First-principles data

## one Mn adatom on strained Ru(0001) (εxx = εyy = +1.5%)
RPBE results
remark: not checked against measurements
hopping barrier along the easiest diffusion direction: 0.174 eV

## adsorbed Ir monomer on compressively strained Ag(111) (1.5%, biaxial)
RPBE results
remark: not checked against measurements; functionals disagree on its spin
hopping barrier along the easiest diffusion direction: 0.068 eV

## a single Mo adatom on two layers of pseudomorphic Zn on Cu(100)
RPBE results
remark: not checked against measurements; a lower site may have been missed; the adatom is metastable, as it's lower once it enters or rearranges the surface; it may sink or react before it hops; the adatom is partly embedded, or the surface buckles under it; probably depends on the cell's size; functionals disagree on its spin; the added element's arrangement is assumed
hopping barrier along the easiest diffusion direction: 0.345 eV
Ed (hopping, second easiest direction): 0.345 eV
barrier for replacement of a surface-layer atom by the adatom (exchange process): 0.009 eV